r2SCAN on HSE06 geometries gives a complex of copper at an interstitial site and a sulfur-for-oxygen substitution in m-HfO2 (charge 0, spin 1/2, on the O site with 3 Hf at a mean 2.08 Å, about C1 symmetry, nucleus: Hf with 7 O at 2.08 to 2.25 Å and 1 Cu at 2.84 Å, 2.84 Å from the atom with the most spin) (remark: hardly checked against measurements for such a metal; this charge is never the stable one; the orbital term is left out, and may be large; the isotropic part lacks core polarization) a ¹⁷⁷Hf Fermi contact hyperfine interaction of -10.7 MHz and a ¹⁷⁷Hf dipolar HFC A_dip (A∥ = A_iso + 2A_dip) of 2.36 MHz.